At the SevenNet-0 (machine-learned potential) level, GeZr3O8 in #166 shows an elastic stiffness coefficient c44 of 143.4 GPa, a Poisson's ratio (Hill) of 0.332, an isotropic aggregate VP of 7.263 km/s, a transverse elastic wave velocity in the polycrystal of 3.646 km/s and a Debye temperature from elastic constants of 548.5 K. According to RPBE, PtSi in #221 (cell parameters taken from CoSi) has an elastic stiffness coefficient c44 of 213.8 GPa and a Poisson's ratio (Hill) of 0.447. At the SevenNet-0 (machine-learned potential) level, InLi3O2 in #166 (remark: doubtful: it relaxed to a cell whose proportions differ from the given one's by over 8%) shows an elastic stiffness coefficient c44 of 1.16 GPa. According to DFT-PBEsol, Cd4HgSe5 in I-4m2 has an elastic stiffness coefficient c44 of 22.20 GPa, a Poisson's ratio (Hill) of 0.367, an isotropic aggregate VP of 3.440 km/s, a transverse elastic wave velocity in the polycrystal of 1.575 km/s and a Debye temperature from elastic constants of 173.2 K.